Compound & Symmetry & System & Functional & Mean outward NN displacement Δr around the defect [Å] & Greatest distance moved by any host atom [Å] \\
\hline
GaY6Te5 & C2/m, No. 12 & neutral missing yttrium atom (v_Y) (site 1 of 2), cell size N_atoms = 36 & r2SCAN meta-GGA & 0.002 & 0.123 \\